Calculated properties

PBEsol on HSE06 geometries run on monoclinic HfO2 [P2_1/c], Si_{Hf}–Nb_{Hf} pair, charge 0, spin 1/2, about C1 symmetry, nucleus: Nb with 7 O at 2.01 to 2.27 Å, part of the defect and with the most spin finished: N↑ − N↓ in the atom's Voronoi cell = 0.665 electrons
r²SCAN on HSE06 geometries run on 4H-SiC, Mo_{i}, 4H polytype, charge +3, spin 3/2, about C3v symmetry, nucleus: Si with 4 C at 1.76 to 2.06 Å and 1 Mo at 2.27 Å, 2.27 Å from the atom with the most spin, mean of 3 alike (remark: the ground state is unsure) finished: N↑ − N↓ in the atom's Voronoi cell = 0.055 electrons
HSE06 hybrid DFT run on diamond cubic Si [Fd-3m], Au on Si's site next to In on Si's site, charge 0, spin 1, about C3v symmetry, nucleus: Si with 3 Si at 2.34 to 2.36 Å and 1 Au at 2.40 Å, 2.4 Å from the atom with the most spin, mean of 3 alike (remark: the ground state is unsure) finished: N↑ − N↓ in the atom's Voronoi cell = 0.248 electrons, l = 0 projected spin population in the atom's PAW sphere = 0.010 electrons, p-projected spin magnetization within the atom's PAW sphere = 0.093 electrons, d-projected spin magnetization within the atom's PAW sphere = 0.004 electrons